Calculated properties

Calculations on Cu<sub>2</sub>C<sub>2</sub>N<sub>2</sub>SeS in No. 7 ((2,2) superlattice) with revTPSS yield an electron band mass of 0.48 m₀.

With HSE06, we obtain for LaCl2I in P21/m an electron band mass of 1.09 m₀.

With r2SCAN+D3(BJ), we obtain for MgZnSn<sub>2</sub>Sb<sub>4</sub> in No. 82 ((1,1) superlattice) an electron band mass of 0.03 m₀.

With GGA-PBEsol, we obtain for B2SbP in Pmc21 (remark: doubtful: the gap is so narrow that the bands may be inverted) an electron band mass of 0.28 m₀.

With r²SCAN, we obtain for BaSrO<sub>4</sub> in No. 12 ((1,1) superlattice) an electron band mass of 0.59 m₀.

With HSE06, we obtain for delafossite CuGaO<sub>2</sub> in No. 166 an electron band mass of 0.46 m₀.

With HSE06, we obtain for SrMgPH in No. 187 (remark: doubtful: the cell's symmetry or starting geometry may have kept it from a lower structure) an electron band mass of 0.33 m₀.

Calculations on Sr<sub>2</sub>GaNbO<sub>6</sub> in No. 225 with HSE06 yield an electron band mass of 1.17 m₀.